Compound & Symmetry & Method & m$_{e}$* [mₑ] \\
\hline
Ga$_{3}$BP$_{4}$ & P$\bar{4}$m2, no. 115 & PBEsol & 0.32 \\
KNaHgTe$_{2}$ & I$\bar{4}$m2, no. 119 & WC & 0.07 \\